Simulation summary

polar orthorhombic (Pca21) HfO2 with Sn on 6.25% of the cation sites, clamped to the polar phase's (001) plane at 0% biaxial strain, in its own lowest orientation, one quasi-random Hf30Sn2O64 cell by r²SCAN+rVV10 => mean Bader charge on Sn atoms 2.60 e, mean Bader charge on Hf atoms 2.73 e, mean Bader charge on O atoms -1.36 e